Calculated properties

We ran r²SCAN on ScHfIrCo in No. 216 and found that its calculated electronic band gap is 0.00 eV. When a neutral Cu vacancy (next to 2 Co, 3 Cu and 7 Ni) in CoNi4Cu3 in P2/m (32-atom cell) is calculated with PBEsol, the electronic density of states near the Fermi level (within about 0.4 eV) is 1.276 states/eV per atom, the spin polarisation in the vicinity of the Fermi level is -48.95 %, the total magnetic moment per cell is 13.54 μB and the maximum spin magnetic moment on a single atom is 1.795 μB. We ran HSEsol on a (10-11)-oriented surface of hexagonal close-packed Ru (thickness t = 4.1 Å) (remark: doubtful: it includes the strain energy of another functional's geometry) and found that its surface formation energy is 3.34 J/m². When the (11-20) surface of Ru2CoNi2Al3 in R3m (8.2 Å film) is calculated with r2SCAN+rVV10, the work function is 4.91 eV. We ran LDA on NiZrP2 in No. 129 and found that its electronic density of states near the Fermi level (within about 0.4 eV) is 0.506 states/eV per atom. When NaAg3S2 in No. 227 is calculated with GW (G₀W₀@HSE06), the calculated widest DOS gap near the Fermi level E_F is 2.027 eV and the calculated gap between the highest occupied and lowest unoccupied levels is 2.027 eV. When Cs2CuAuCl6 in No. 139 is calculated with PBEsol, the bulk modulus B is 17 GPa. We ran HSE06 on a (101)-oriented surface of CrAl in No. 129 (thickness t = 10.6 Å) (remark: doubtful: it includes the strain energy of another functional's geometry) and found that its surface formation energy is 2.54 J/m².